Simulation summary

crystal  symmetry  case  method  remark  result
LaY4Au5  -  slab cut parallel to the (110) plane, about 10 Å thick, with copper in place of the outermost gold  r²SCAN  -  work function 3.11 eV
CaLa3Y4C16  I4mm  -  GGA-PBEsol  -  volume 14.8 Å³/atom
LiSrP(11-20)  P63/mmc  6.5 Å thick film  AM05  doubtful: it includes the strain energy of another functional's geometry  surface energy 1.01 J/m2
HfTi2NbN4  Cmmm  S-on-N substitution (next to 2 Hf, 2 Nb and 2 Ti), 1-in-16 replacement  r²SCAN  -  density of states within about 0.4 eV of the Fermi level 0.362 states/eV per atom
Ba2Ca4Bi3F2  I4/mmm  neutral interstitial H atom, 33-atom host supercell  r2SCAN+SOC  -  density of states within about 0.4 eV of the Fermi level 0.432 states/eV per atom
Ti3W3Al2C4  P3m1  neutral C vacancy (site 4 of 4), supercell size: 48 atoms, reference: pure elements  r2SCAN+SOC  doubtful: it includes the strain energy of another functional's geometry  formation energy 2.38 eV
ordered SnTe0.25S1.75  Fmm2  -  HSE06+D3(BJ)  -  formation energy -0.45 eV/atom
CrNi4(110)  I4/m  11.7 Å thick film  GGA-PBEsol  -  work function 4.61 eV
LaYSc2O6  Pmn21  -  HSE06  -  volume 12.7 Å³/atom
Mg6PtGa2(10-10)  P-62m  20.1 Å thick film  HSE06  doubtful: it includes the strain energy of another functional's geometry  surface energy 0.87 J/m2
Ga3Al2As3Sb2  Imm2  -  DD-r2SCANH  -  theoretical widest gap near the Fermi level 1.144 eV; theoretical gap between filled and empty levels 1.144 eV
Bi2Sb2S3Se3  -  neutral Se vacancy (next to 3 Bi and 2 Sb) in a sheet, 30-atom cell  r²SCAN  -  electron affinity 4.38 eV
CaIrInGa2Al(001)  Pmma  7.1 Å thick film  HSE06  -  theoretical band gap 0.00 eV
Fr2AsOF5  I4mm  -  GGA-PBEsol  -  formation energy -2.35 eV/atom
HgZn4SeTe4(11-20)  R3m  4.3 Å thick film  WC  -  ionization energy 5.52 eV
Ti5Ir6Zn(001)  Immm  18.5 Å thick film  r2SCAN+D3(BJ)-ATM  -  surface energy 2.83 J/m2